DFT results

Task: estimate the r²SCAN+D3(BJ)-ATM result for SrCaMgTeO6 (Cm) (remark: doubtful: it includes the strain energy of another functional's geometry).
Answer: ΔHf -2.59 eV/atom

Q: What does PBEsol give for orthorhombic RbNa₂AgS₂ (Pnnm, #58)?
A: The ΔHf is -0.83 eV/atom.